Calculated properties

formula; symmetry; system; functional; RPA-corrected E_f(V_Mo) [eV]
3R-MoSeS; R3m; neutral Mo vacancy; r2SCAN+rVV10 with the RPA's correction; 6.83